DFT results

monoclinic BaSr2Pb3Se6 (C2/m, no. 12) | DFT-HSE06 | average distance from Se to its 6 nearest neighbors 3.148 Å
orthorhombic Nb3B4 (Immm, no. 71) | HISS | calculated Eg 0.00 eV; vs expt.: band gap = 0 eV (metallic, no gap)